r2SCAN predicts that Ca3HfRh4 (P4/mmm) has an electronic density of states at the Fermi level N(E_F) of 0.40 per eV per atom.
r2SCAN gives Ti13In3 (Amm2) an electronic density of states at the Fermi level N(E_F) of 0.75 per eV per atom.
r2SCAN predicts that Zr6RuN4 (Cmcm) has an electronic density of states at the Fermi level N(E_F) of 0.39 per eV per atom.
r2SCAN gives YScAu4Ga2 (R-3m) an electronic density of states at the Fermi level N(E_F) of 0.42 per eV per atom.